Simulation summary

With HSE06 on r2SCAN geometries, we obtain for an H atom (neighbours In at 1.79 Å (which has 5 O), In at 2.18 Å (5 O); nearest O at 2.76 and 2.79 Å) at an O vacancy holding two H (charge +2; as one H on metal and a hydroxyl; the missing O was bonded to 3 In and 1 Zn; nearest metals In at 2.0 Å, In at 2.3 Å, In at 2.4 Å, Zn at 2.4 Å and Zn at 3.0 Å) in InGaZnO4 in the amorphous phase (remark: such values missed their lab check, which had only other elements; a learned potential made the glass) a quadrupole coupling C_Q of ²H of 0.058 MHz and a field-gradient asymmetry η of 0.09.

With r2SCAN, we obtain for phosphorus trapped by the silicon vacancy in orthorhombic nickel monosilicide (NiSi) [Pnma, No. 62] (phosphorus with 6 Ni and 2 Si in its coordination shell) a shortest P-Ni distance of 2.20 Å, a shortest P-Si distance of 2.68 Å and a distance of P from the nearest ideal Si site (a vacated one) of 0.04 Å.